Calculated properties

## Ni2GeAs (P-6m2)
r2SCAN results
net magnetization: 0.00 Bohr magnetons per atom

## orthorhombic AlClO (Pmmn, No. 59)
r²SCAN+rVV10 results
theoretical density: 2.95 g/cm³
decomposition energy (negative if stable): 5 meV atom⁻¹
cohesive energy: 5.33 eV per atom
experimental value: density = 2.6 g/cm³ (powder, X-ray density, X-ray diffraction)

## rock-salt CNb
r²SCAN, for the best-conducting or the mean polarisation results
remark: above a zero of ε1 at 2.15 eV that is too damped to count
first plasmon energy Ep (best-conducting or mean polarisation): 17.87 eV

## cubic BaCaSr2 (Fm-3m, No. 225)
r2SCAN results
atomic volume: 53.8 Å3/atom

## trigonal AsCuTe2 (P3m1, No. 156)
r²SCAN, on the structure from HSE06, of the electrons alone, at long wavelengths results
r2SCAN refractive index: 6.142
birefringence Δn (r2SCAN): 2.046

## hexagonal HgPdRa (P-62m, No. 189)
r2SCAN results
computed E_gap: 0.00 eV

## cubic LiNbRhTl (F-43m, No. 216)
r2SCAN results
net magnetization: 0.00 Bohr magnetons per atom

## tetragonal CCoLu (P42/mmc, No. 131)
r²SCAN, for the best-conducting or the mean polarisation results
first plasmon energy Ep (best-conducting or mean polarisation): 17.53 eV